Task: estimate the LAK on r²SCAN geometries result for an O atom (bonded to 1 In and 3 Zn; 2.90 Å from the defect) at an O vacancy holding one H (charge -1; as H on metal; the missing O was bonded to 1 In, 1 Ga and 1 Zn; nearest metals Ga at 1.7 Å, Zn at 1.9 Å, Zn at 2.9 Å, In at 3.2 Å and In at 3.6 Å) in InGaZnO4 (amorphous, low density, 5.24 g/cm³) (remark: such values missed their lab check; a learned potential made the glass; it may ionize in a larger cell; metals trap two of the electrons, and in HSE06 such forms are almost never as stable as charge +1).
Answer: electric quadrupole coupling constant C_Q of the O-17 nucleus 2.51 MHz